DFT results

monoclinic Nb₂Ti₂CN (No. 6) by DFT-PBE → average distance from the Nb site to its 3 nearest neighbors 2.179 Å